First-principles data

Q: What does RPBE give for the W6Fe7 (0001) surface (space group R-3m) (remark: on the W side of (0001), O next to W, H to Fe and W)?
A: The energy of H2O's fragments side by side in RPBE is -1.57 eV.

Q: What does RPBE give for the (001) surface of Nd5Te7 (space group C2/m) (remark: on the first side of (001), next to Nd)?
A: The energy of H2O's fragments side by side in RPBE is -0.56 eV.

Q: What does RPBE give for the rock-salt ZrC (100) surface (remark: on (100), O next to Zr, H to C)?
A: The energy of H2O's fragments side by side in RPBE is -0.63 eV.

Q: What does RPBE give for the (021) surface of YZr3N4 (space group Cmmm) (remark: on (021), O next to Y, H to N)?
A: The energy of H2O's fragments side by side in RPBE is -0.78 eV.

Q: What does RPBE give for the Ni2PtGa (111) surface (space group P4/mmm) (remark: on (111), O next to Ni, H to Ni and Pt)?
A: The energy of H2O's fragments side by side in RPBE is 0.52 eV.

Task: estimate the RPBE result for the HfZrC2 (10-14) surface (space group R-3m) (remark: on (10−14), O next to Hf, H to C).
Answer: energy of H2O's fragments side by side in RPBE -0.71 eV

Q: What does RPBE give for the Ti2CN (10-14) surface (space group R-3m) (remark: on (10−14), O next to Ti, H to C)?
A: The energy of H2O's fragments side by side in RPBE is -0.21 eV.

Q: What does RPBE give for the LiNiRuSi (110) surface (space group F-43m) (remark: on (110), O next to Li and Ni, H to Ru)?
A: The energy of H2O's fragments side by side in RPBE is -0.96 eV.